DFT results

With r2SCAN+rVV10, we obtain for the Li_Si defect in BaSi2 (P6/mmm) (1 in 24) a substitution energy E_sub of -0.79 eV.
With HSEsol, we obtain for TaMoS2Se2 (P2/m) a computed bandgap energy of 0.00 eV.
Calculations on the (100) surface of Ca2Rh2Zn (C2/c) (14.1 Å film) with vdW-DF3-opt2 yield a work function of 3.36 eV.
Calculations on the Sb_Se defect in Pb2Sn2SeTe3 (P1) (1 in 4) with optB88-vdW yield a computed energy separation between the highest filled and lowest empty states of 0.000 eV.
With r2SCAN+D3(BJ)-ATM, we obtain for the (10-11) surface of Pt4Ag (R-3m) (9.5 Å film) (remark: doubtful: it includes the strain energy of another functional's geometry) a surface energy γ of 2.05 J m-2.
With r2SCAN+rVV10, we obtain for the S_O defect (2-fold site) in BaFe2B2O7 (R32) (1 in 28) (remark: not the ground state) a substitution energy E_sub of 1.71 eV.
Calculations on Cu4In2SnSb (Pm) with LDA (remark: doubtful: it includes the strain energy of another functional's geometry) yield an excess enthalpy over a mechanical mixture of Pmc21 Cu2InSn and Pmc21 Cu2InSb of 1.512 meV/atom.
With r2SCAN, we obtain for the (110) surface of MgYAuAg (F-43m) (4.9 Å film) an electronic density of states near the Fermi level (within about 0.2 eV) of 0.872 states/eV per atom.
With rVV10, we obtain for RuCo2Ni2Si10 (I4/mmm) (remark: doubtful: it includes the strain energy of another functional's geometry) an E_f of -0.27 eV/atom.
With HSE06, we obtain for a (100)-oriented surface of In3Al2P4As (C2) (9.1 Å film) a computed minimum direct band gap of 1.420 eV.
Calculations on a (101)-oriented surface of tetragonal U3Si (9.7 Å film) with PBEsol+SOC (remark: doubtful: it includes the strain energy of another functional's geometry) yield a surface energy γ of 1.97 J m-2.
With HSE06, we obtain for the (001) surface of Ti2W2C3 (C2/m) (15.4 Å film) (remark: doubtful: it includes the strain energy of another functional's geometry) a surface energy γ of 2.89 J m-2.
With r2SCAN, we obtain for the Nb_Ni[0] defect in Nb2Ni3Si Laves phase (36-atom cell) an average outward displacement of the defect's nearest neighbors of 0.064 angstrom and a maximum displacement of a host atom from its unrelaxed position of 0.143 angstrom.
With HSE06, we obtain for the N_As[0] defect (next to 3 Al and 1 In) in InAl2N2As (Cm) (36-atom cell, from the pure elements) (remark: doubtful: it includes the strain energy of another functional's geometry) a formation enthalpy of -1.79 eV.
With LDA, we obtain for MgCd2ZnO4 (Cm) (remark: doubtful: it includes the strain energy of another functional's geometry) an E_f of -1.75 eV/atom.
With WC, we obtain for the Ga_Sb defect in ScNi2Sb (Fm-3m) (1 in 8) (remark: doubtful: it includes the strain energy of another functional's geometry) a substitution energy E_sub of -0.14 eV.